Substitutional Cu in Ge (at the measured lattice, charge 0, spin 1/2, about Cs symmetry, nucleus: Ge with 1 Cu at 2.36 Å and 3 Ge at 2.43 to 2.48 Å, 2.36 Å from the atom with the most spin, mean of 2 alike) was studied in HSE06 (remark: probably depends on the cell's size; sensitive to the k-mesh; rough, as it's sensitive to the k-mesh; the isotropic part lacks core polarization), where its germanium-73 hyperfine tensor eigenvalue closest to zero equals -35.1 MHz, its principal HFCC A(⁷³Ge), intermediate in magnitude equals -35.6 MHz and its ⁷³Ge A-tensor eigenvalue of largest magnitude equals -59.2 MHz.